DFT results

According to r²SCAN, AcP<sub>3</sub>O<sub>9</sub> (C222<sub>1</sub>) has an average Bader volume of Ac of 21.6 Å3, an average Bader volume of P of 2.9 Å3 and an average Bader volume of O of 17.2 Å3. According to r2SCAN+rVV10, KInI<sub>2</sub> (P4/mmm) has an average Bader volume of K of 22.5 Å3, an average Bader volume of In of 32.9 Å3 and an average Bader volume of I of 55.9 Å3. At the r2SCAN+rVV10 level, Rb<sub>4</sub>AuH<sub>2</sub>F (P2/m) shows an average Bader volume of Rb of 29.8 Å3, an average Bader volume of Au of 44.7 Å3, an average Bader volume of H of 21.8 Å3 and an average Bader volume of F of 21.3 Å3. According to r²SCAN, SrAsH (P2<sub>1</sub>/m) has an average Bader volume of Sr of 20.2 Å3, an average Bader volume of As of 39.0 Å3 and an average Bader volume of H of 8.0 Å3. According to r²SCAN, MoRhPd<sub>4</sub> (P2/m) has an average Bader volume of Mo of 13.4 Å3, an average Bader volume of Rh of 15.0 Å3 and an average Bader volume of Pd of 15.0 Å3. At the r2SCAN+rVV10 level, Rb2LiFeAs2 (Ibam) shows an average Bader volume of Rb of 28.8 Å3, an average Bader volume of Li of 3.9 Å3, an average Bader volume of Fe of 14.2 Å3 and an average Bader volume of As of 38.6 Å3. According to r²SCAN, Ce(AsO<sub>4</sub>)Br (C2/m) has an average Bader volume of Ce of 16.0 Å3, an average Bader volume of As of 7.7 Å3, an average Bader volume of O of 15.4 Å3 and an average Bader volume of Br of 33.0 Å3. At the r2SCAN+U level, NiCr<sub>2</sub>O<sub>6</sub> (P-1) shows an average Bader volume of Ni of 9.6 Å3, an average Bader volume of Cr of 7.0 Å3 and an average Bader volume of O of 13.5 Å3.